| crystal | symmetry | method | reflectance (450 nm) [%] | reflectance (550 nm) [%] | reflectance (633 nm) [%] | reflectance (650 nm) [%] |
|---|---|---|---|---|---|---|
| BiSn<sub>3</sub>Pt<sub>4</sub>La<sub>2</sub> | P-4m2 | r2SCAN | 39 | 51 | 53 | 55 |